Calculated properties

- Zr3Ti2Al3 (space group P63/mcm): r²SCAN Ti–Ti nearest-neighbor distance 2.71 angstrom, Ti–Al nearest-neighbor distance 2.81 angstrom, Zr–Al nearest-neighbor distance 2.85 angstrom
- La₂Pt₄As₃P (space group P4̄m2): r²SCAN interband ε2 at 3 eV 12, interband ε2 at 5 eV 8.3